Computed values

compound  method  remark  result
orthorhombic Cu3Sn(100)/TiO2(101) [P42/mnm] contact  r2SCAN+rVV10 with HSE06 band edges  this method failed a lab check: a barrier's change between two metals on one substrate  electron barrier 0.500 eV; hole barrier 2.87 eV
monolayer antimonene on TiS2  r2SCAN+rVV10 with HSE06 band edges  this method failed a lab check: a barrier's change between two contacts, against spectra  electron barrier 1.64 eV; hole barrier -0.169 eV
Mo(110) coating on wolframite-type InTaO4(010)  r2SCAN+rVV10 with HSE06 band edges  -  electron barrier 1.07 eV
Fd-3m PrMg2(111) on P6322 CaTa4O11(11-20)  r2SCAN+rVV10 with HSE06 band edges  this method failed a lab check: a barrier's change between two metals on one substrate; 4f levels left out  electron barrier 0.403 eV; hole barrier 4.55 eV
trigonal Sc2C(0001)/hexagonal CdSe(0001)A contact  r2SCAN+rVV10 with HSE06 band edges  this method failed a lab check: a barrier's change between two metals on one substrate  electron barrier -0.247 eV; hole barrier 1.70 eV
tetragonal CoPt(001)/rhombohedral MgAl2Se4(0001) contact, fit 2  r2SCAN+rVV10 with HSE06 band edges  this method failed a lab check: a barrier's change between two metals on one substrate  electron barrier 0.392 eV; hole barrier 1.57 eV
P63/mmc Mg(0001) on P-62m NaO(0001), fit 2  r2SCAN+rVV10 with HSE06 band edges  this method failed a lab check: a barrier's change between two metals on one substrate  electron barrier 1.17 eV; hole barrier 2.81 eV
W(110) on LiYF4(101) (scheelite structure)  r2SCAN+rVV10 with HSE06 band edges  -  electron barrier 4.00 eV